Computed values

1. hexagonal Al1 In1 Te3 (space group P6_3/mmc), under an applied pressure of 2 GPa: PBE unit-cell parameter a 4.529 Å, unit-cell edge length c 17.39 Å, theoretical density 5.640 g/cc, mean distance to the closest neighbouring atom 2.773 Å, shortest Al–neighbor distance in the first coordination shell 2.615 Å, d_max from Al to its first coordination shell 2.798 Å
2. trigonal Re2 S1 Se2 Te1 (space group P-3m1): PBEsol (remark: doubtful: it includes the strain energy of another functional's geometry) formation energy per atom -0.06 eV/atom
3. Ag5CuSn2 (space group Pmm2): PBEsol+D3 mean density of states in a window of roughly ±0.2 eV centred on EF 0.280 states/eV per atom
4. monoclinic Ga1 In1 N2 (space group Cm), +1.5% [100] uniaxial strain: RPBE mh* (harmonic average over directions) 0.149 m_0